According to an independent-particle absorption spectrum (r2SCAN+rVV10, shifted to HSE06's gap), Li2ThCl6 (lithium thorium chloride) (P-31m) (gap: HSE06, wavelength: 589, thickness: 500) has a calculated energy of the absorption threshold above the fundamental gap of 0.03 eV, a spread of the absorption onset energy E_onset between polarisations of 0.08 eV, an optical absorption coefficient α at 589 nm of 0.00 per μm, a theoretical maximum solar cell efficiency for a film 500 nm thick of 0.0 %, a real part of the complex refractive index at 589 nm of 1.80 and a 589 nm birefringence of 0.002.
According to DFT (r2SCAN), LiBe2F5 (lithium beryllium fluoride) (P2_1) has a V/N of 11 Å³ per atom.